Computed values

DFT (PBEsol) predicts that Sc2RhPd [Fm-3m, no. 225] has a ρ(300 K) for 8 nm × 8 nm wire of 14.2 uOhm cm.